InGaZnO4 in a low-density amorphous state at 4.75 g/cm³, Ga atom (neighbours O at 1.88, 1.90 and 1.92 Å; nearest metal Ga at 2.81 Å; 1.78 Å from the defect) with the most spin in its sphere at an O vacancy with two H 3.0 Å away (charge +1; as H2; the missing O was bonded to 1 Ga and 2 Zn; the metals nearest to the vacant site are Ga at 1.8 Å, Zn at 2.6 Å, Zn at 2.8 Å, In at 3.1 Å and Ga at 3.7 Å) by LAK on r2SCAN geometries (remark: a learned potential made the glass; the structure isn't a minimum in HSE06; this form is never the stable one in HSE06) → net s spin on the atom (in its PAW sphere) 0.152 electrons, net p spin on the atom (in its PAW sphere) 0.111 electrons, net d spin on the atom (in its PAW sphere) 0.004 electrons